Compound & System & Theory & Remark & Arrhenius activation energy for molecular desorption (250 °C) [eV] & log10 of the rate constant for non-dissociative desorption in s⁻¹ at 150 °C & log10 of the rate constant for non-dissociative desorption in s⁻¹ at 250 °C & log10 of the rate constant for non-dissociative desorption in s⁻¹ at 350 °C \\
\hline
amorphous SiO$_2$ with a methylated surface, used as a model of SiOCH, having 2.8 Si-CH$_3$ and 1.4 OH per square nanometer & 1,3-diisopropylimidazol-2-ylidene adsorbed, 1.45 nm² surface unit cell & transition-state theory on rev-vdW-DF2//r2SCAN+rVV10 & not checked against measurements; one patch of a glass that a learned potential made; the slab may have a lower form & 0.72 & 10.0 & 11.7 & 12.8 \\